compound  space group  case  method  remark  isotropic hyperfine constant a_iso of ¹³⁹La [MHz]  anisotropic HF constant b of ¹³⁹La (defined by A∥ = a + 2b) [MHz]
hexagonal lanthanum oxide  #164  Ge-Ge pair (Ge(La)–Ge(La)), charge -1, spin 1/2, about C1 symmetry, nucleus: La with 7 O at 2.30 to 2.93 Å, 3.82 Å from the atom with the most spin  PBEsol on HSE06 geometries  this charge is never the stable one; the isotropic part lacks core polarization  38.6  2.86